| Compound | Symmetry | Theory | Remark | Energy of mixing from K4SeSO6 and Rb4SeSO6 in the P3m1 structure [meV/atom] |
|---|---|---|---|---|
| K1 O6 Rb3 S1 Se1 | P3m1 | r2SCAN+D3(BJ) | doubtful: the cell and its end members may not have kept one structure | -14.46 |